Computed values

4H-SZn (P63mc), I_S defect (site 2 of 2), sublattice concentration 1/16 by SevenNet-0+D3(BJ) (machine-learned potential) (remark: doubtful: the cell, or its vacuum, may be too small for this result) => substitution energy 1.01 eV
MgPt8 (I4/mmm), Cu_Pt defect (next to 1 Mg and 11 Pt), sublattice concentration 1/24 by hybrid DFT (HSE06) (remark: doubtful: it includes the strain energy of another functional's geometry) => substitution energy -0.06 eV
BaPd6Sb4 (P-6m2), Sn_Sb defect (9-fold site), sublattice concentration 1/12 by hybrid DFT (HSE06) => substitution energy -0.11 eV
ordered Mg0.25Cd0.25Zn0.5Te (P3m1), Se_Te defect (next to 4 Zn), sublattice concentration 1/16 by r2SCAN+D4 => substitution energy -0.27 eV
Ag5Ca4Mg (P4/mmm), In_Mg defect, sublattice concentration 1/4 by DFT (r2SCAN) => substitution energy -0.02 eV
Ti4Nb4Rh (I4/mmm), V substituting for Nb, 1 in 12 by DFT (PBEsol) => substitution energy 0.12 eV
HfTe (P4/nmm), Mo_Hf defect, sublattice concentration 1/16 by HSE06+D3(BJ) (remark: doubtful: it relaxed to a cell whose proportions differ from the given one's by over 8%) => substitution energy 2.82 eV
Bi3Sb3Se2Te7 (P3m1), Br substituting for Te (site 7 of 7), 1 in 21 by HSE06+D3(BJ) (remark: doubtful: it includes the strain energy of another functional's geometry) => substitution energy -0.33 eV
ordered MoS1.5Se0.5 (R3m), I_Se defect (site 1 of 2), sublattice concentration 1/6 by optB86b-vdW (remark: doubtful: it includes the strain energy of another functional's geometry) => substitution energy 1.47 eV
Sr2MgPd4Si3 (P-4m2), Pb substituting for Si (4-fold site), 1 in 12 by PET-OMat-S (machine-learned potential) => substitution energy 0.20 eV
B11 TiAu (P4/nmm), W substituting for Au, 1 in 16 by hybrid DFT (HSE06) (remark: doubtful: it includes the strain energy of another functional's geometry) => substitution energy 2.55 eV
CGaTa2 MAX phase, W_Ta defect, sublattice concentration 1/16 by r2SCAN+rVV10 => substitution energy 1.31 eV